Simulation summary

According to HSE06, FHMg [Cmmm] has a calculated energy band gap of 5.5 eV.

At the HISS level, Mn$_3$Rh$_4$V [Im$\bar{3}$m] shows a density of states N(E) averaged over approximately E$_F$ ± 0.2 eV of 0.388 states/eV per atom, a spin polarisation near the Fermi level of 4.28 % and a maximum spin magnetic moment on a single atom of 4.239 Bohr magnetons.

At the r²SCAN level, Co$_7$Pt$_2$Y$_3$ [R$\bar{3}$m] shows an elastic constant C$_{44}$ of -22.04 GPa and a maximum spin magnetic moment on a single atom of 1.721 Bohr magnetons.

At the PBEsol level, Al$_4$CoIrNi$_2$ [I4mm] shows a compression modulus of 193 GPa.